Computed values

monoclinic K2SiS4 in C2, #5 was studied in DFT (r2SCAN), where its bulk modulus equals 16 GPa.